According to PET-OMAD-S (machine-learned potential), BaSiO3 (P212121) has a volume of 15.9 Å³ per atom. According to LAK, Zr2Pt3Pd3 (Pmmm, no. 47) has a volume of 16.9 Å³ per atom. According to PBEsol, GdNi2Al5 (Immm, no. 71) has a volume of 16.1 Å³ per atom. At the HSE06+D3 level, CdI2-type HfSe2 shows a volume of 25.5 Å³ per atom. At the r2SCAN level, Cd4HgSe5 (I-4) shows a volume of 29.1 Å³ per atom. At the MACE-MPA-0 (machine-learned potential) level, orthorhombic CaVO3 (at p = 8 GPa) shows a volume of 10.8 Å³ per atom. According to HSE06, Cu2PbTe3 (Imm2) has a volume of 29.9 Å³ per atom. According to PET-OMat-S (machine-learned potential), MnCoNi14 (Amm2, no. 38) (uniaxial strain ∥ [010]: -3.6%) has a volume of 10.7 Å³ per atom.